formula; system; method; remark; result
diffusion of the interstitial C along the coincidence interface of Al3Sc(111) with Ti(0001); matched at 1:4 surface cells, rotated by 0°, Ti strained by -1.6% and -1.6%; r²SCAN; "this method missed its lab check; an idealized interface; the defect probably lies lower away from the interface"; E_seg relative to the same defect in bulk Al3Sc (negative = bound) -1.43 eV
amorphous Ga-Zn oxide (Ga:Zn = 1:2); O atom (bonded to 1 Ga and 3 Zn at 1.89 to 2.04 Å), defect-free, quenched sample 3; r²SCAN with semicore states; "such values missed their lab check; a learned potential made the glass"; ¹⁷O NMR quadrupolar coupling parameter C_Q -2.58 MHz
m-zirconium dioxide; Y substituting for Zr (YZr), net spin 2 μB at charge +1 and 1 μB at charge 0, in a metastable form at charge 0; HISS; "the same atoms are lower as another defect; such values missed their lab check"; classical (Franck-Condon) emission energy for radiative electron capture at charge +1 3.70 eV
SiH3N(CH3)2 adsorbed on Si-terminated PtSi(011) (axes b < a < c) carrying 17.7 preadsorbed Pt per nm²; 1.58 nm² cell; rev-vdW-DF2; "an adsorbed state may be short-lived; it may split as it lands"; "shortest adsorbate-to-substrate N–Pt bond distance 2.20 Å; length of the C–N bond in the adsorbed state 1.49 Å; length of the N–Si bond in the adsorbed state 1.81 Å; max. Si-H bond length (adsorbate) 1.51 Å"